First-principles data

- amorphous InGaZnO<sub>4</sub> quenched at 3 K/ps, In atom (bonded to 4 O and 1 H; to 6 O without the defect; 2.03 Å from the defect) at an O vacancy holding one H (charge -1; as H on metal; the missing O was bonded to 2 In and 1 Zn; nearest metals Zn at 1.4 Å, Ga at 1.5 Å, In at 2.4 Å, Zn at 2.9 Å and Zn at 3.5 Å): r2SCAN (remark: not checked against measurements; a learned potential made the glass; metals trap two of the electrons, and in HSE06 such forms are almost never as stable as charge +1; without the cell's charged background, about 0.2 eV higher per unit of positive charge; with the core hole its sign may differ) initial-state In 1s binding-energy shift (relative to its element's mean in the defect-free film) 0.28 eV, initial-state In 1s binding-energy shift (relative to the same atom without the defect) 0.47 eV